Computed values

Task: estimate the r2SCAN result for Ba2HfReN5 in Pnma.
Answer: cell volume per atom 16.7 A^3/atom

Q: What does r2SCAN give for SrV2O4Se2 in P4mm?
A: The density ρ is 4.96 g/cm3, the signed distance to the hull of all other phases (positive above) is 211 meV/atom, the E_coh per atom is 5.16 eV/atom and the density of states at the Fermi level is 0.49 per eV per atom.

Task: estimate the r2SCAN result for Na2Ca4Ni3ScO12 in C2.
Answer: density ρ 4.12 g/cm3

Task: estimate the HSE06 result for Ba2CaC6O6N6 in R-3.
Answer: computed minimum direct band gap 6.06 eV

Task: estimate the PBEsol result for Li4ZnTi8V4N17 in I4/m.
Answer: cell volume per atom 8.8 A^3/atom

Task: estimate the r²SCAN+rVV10 result for Y2Cr2S5 in P21.
Answer: largest site-resolved magnetic moment 3.35 μB, magnetisation μ0M 0.00 T and energy of the lowest non-ferromagnetic order relative to the ferromagnetic state -24 meV per magnetic atom

Task: estimate the r²SCAN+rVV10 result for Pt3Te in I4/mmm (spin-restricted).
Answer: computed energy gap 0.00 eV

Task: estimate the r2SCAN result for Cr2Ga3Si in Fmmm.
Answer: density ρ 5.87 g/cm3, signed distance to the hull of all other phases (positive above) 169 meV/atom, E_coh per atom 3.34 eV/atom and density of states at the Fermi level 0.39 per eV per atom